Computed values

According to r2SCAN with HSE06 band edges, the point defect Si_i in barium tetragermanate-type BaSi4O9 in P321 has a transition level above valence band (0/-1) of 4.89 eV, a transition level below conduction band (0/-1) of 1.57 eV, a transition level above valence band (-1/-2) of 5.31 eV and a transition level below conduction band (-1/-2) of 1.14 eV.